DFT results

Q: What does WC give for a neutral Au-site vacancy (next to 6 Au, 4 Ni and 4 Zn) in NiAu₄Zn₃ (P4/mmm) (32-atom cell, μ_i = μ_i(pure element)) (remark: doubtful: it includes the strain energy of another functional's geometry)?
A: The formation energy is 1.8 eV.

Task: estimate the DFT-PBEsol result for the neutral In self-interstitial in Sr₂Pd₃InSn₄ (P4̄m2) (30-atom cell, μ_i = μ_i(pure element)).
Answer: formation energy 0.8 eV

Q: What does hybrid DFT (HSE06) give for a neutral Cl vacancy in Rb5H3Cl2 (C2/m) (30-atom cell, from the pure elements) (remark: doubtful: it includes the strain energy of another functional's geometry)?
A: The formation energy is 4.6 eV.

Q: What does r²SCAN+D3(BJ) give for a neutral Se-site vacancy (site 1 of 9) in HfPt₄Se₉Te (P3m1) (45-atom cell, μ_i = μ_i(pure element))?
A: The formation energy is 2.1 eV.

Q: What does PBEsol+D3(BJ) give for a neutral Te-site vacancy in Ge₂TeS₂ (Cc) (30-atom cell, μ_i = μ_i(pure element)) (remark: doubtful: it includes the strain energy of another functional's geometry)?
A: The formation energy is 0.9 eV.

Task: estimate the DFT (r2SCAN) result for a neutral Li interstitial defect in alpha-CaB₂H₈ (Fddd) (44-atom cell, μ_i = μ_i(pure element)).
Answer: formation energy 0.9 eV

Task: estimate the DFT (r2SCAN) result for neutral antisite Ni on the Mn sublattice in MnNi₂Zn (P4/mmm) (32-atom cell, μ_i = μ_i(pure element)).
Answer: formation energy 1.0 eV

Q: What does optB88-vdW give for a neutral In-site vacancy (site 4 of 6) in In₆GaSb₇ (P1) (28-atom cell, μ_i = μ_i(pure element)) (remark: doubtful: it includes the strain energy of another functional's geometry)?
A: The formation energy is 1.7 eV.

Q: What does LAK give for a neutral H interstitial defect in MoSn₂ (I4/mcm) (supercell size: 24 atoms, chemical potential limit: Mo-rich) (remark: doubtful: it includes the strain energy of another functional's geometry)?
A: The formation energy is 0.6 eV.

Q: What does DFT (r2SCAN) give for a neutral F vacancy (2-fold site) in TlCuF3 (I4/mcm) (30-atom cell, from the pure elements)?
A: The formation energy is 3.1 eV.

Task: estimate the DFT-PBEsol result for a neutral N interstitial defect in PdAu₃Cu₂In₃ (P6̄2m) (27-atom cell, μ_i = μ_i(pure element)).
Answer: formation energy 2.2 eV

Q: What does DFT-PBEsol give for a neutral Sr-site vacancy in Sr₃GeO₅ (P4̄3m) (36-atom cell, μ_i = μ_i(pure element))?
A: The formation energy is 7.6 eV.